First-principles data

r²SCAN gives the Sc-W-Mo compound ScWMo4 in No. 12 (+2% uniaxial strain parallel to [001]) a volume per atom of 16.5 A^3/atom.
r²SCAN gives the Sr-Au-Zn-Sn compound SrAu2ZnSn in No. 22 (F222 site ordering) a volume per atom of 23.2 A^3/atom.
GGA-PBEsol gives the Mn-Ni-Cu compound MnNi5Cu6 in No. 71 (pressure: 6 GPa) a volume per atom of 10.7 A^3/atom.
HISS gives Sr2AsCl in No. 166 a volume per atom of 31.3 A^3/atom.
GGA-PBEsol gives the La-Pt-Au compound LaPtAu2 in No. 15 (+2.4% uniaxial strain parallel to [100]) a volume per atom of 21.2 A^3/atom.
MACE-MPA-0 (machine-learned potential) gives MgCdHg4S2Se4 in No. 1 a volume per atom of 28.9 A^3/atom.
GGA-PBEsol gives the Pt-Au-Sn compound Pt3AuSn8 in No. 148 (pressure: 4.5 GPa) a volume per atom of 22.4 A^3/atom.
MACE-MPA-0 (machine-learned potential) predicts that the Rh-Pt compound Rh5Pt4 in No. 139 has a volume per atom of 14.8 A^3/atom.
r2SCAN+rVV10 predicts that Ge4H8N2S2 in No. 15 has a volume per atom of 14.2 A^3/atom.
r²SCAN predicts that MnCo2Mg3 in P4/mmm has a volume per atom of 16.0 A^3/atom.
GGA-PBEsol gives Sc2MoO6 (scandium molybdenum oxide) in No. 121 a volume per atom of 12.0 A^3/atom.
DFT-LDA gives PSb2Te4 in No. 166 a volume per atom of 28.4 A^3/atom.
GGA-PBEsol predicts that the Ba-Rh-Zn compound Ba2Rh2Zn in No. 166 ((10-10) biaxial strain, ε = +0.8%) has a volume per atom of 32.4 A^3/atom.
MACE-MPA-0 (machine-learned potential) predicts that Ca3NiMnO6 (calcium nickel manganese oxide) in No. 167 ((11-20) biaxial strain, ε = -3.6%) (remark: not the ground state) has a volume per atom of 11.3 A^3/atom.
MACE-MPA-0 (machine-learned potential) gives Ti3Nb3CN5 in No. 156 a volume per atom of 10.4 A^3/atom.
HSE gives the Mn-Ni-Ga compound MnNi5Ga4 in No. 123 (remark: doubtful) a volume per atom of 12.3 A^3/atom.
SevenNet-0+D3(BJ) (machine-learned potential) gives BaSrCuAsO in P-1 a volume per atom of 22.5 A^3/atom.
HSE gives the Mg-Co-Zn compound Mg2CoZn3 in No. 166 a volume per atom of 15.2 A^3/atom.
r²SCAN predicts that ZrNb2Si2C5 in No. 156 has a volume per atom of 13.1 A^3/atom.
rVV10 predicts that the Cu-Sn-Bi compound CuSnBi in No. 107 has a volume per atom of 24.5 A^3/atom.
GGA-PBEsol gives HfZr7B4N4 in No. 8 a volume per atom of 12.5 A^3/atom.
MACE-MPA-0 (machine-learned potential) gives Ba5P2OSe in P4/mmm a volume per atom of 34.3 A^3/atom.
mBEEF predicts that Na5CuN2 (sodium copper nitride) in No. 139 (-0.5% uniaxial strain parallel to [001]) has a volume per atom of 22.4 A^3/atom.
PET-OMat-S (machine-learned potential) gives the La-Ni-Sn compound LaNiSn2 in No. 63 ((001) biaxial strain, ε = +1.6%) a volume per atom of 24.3 A^3/atom.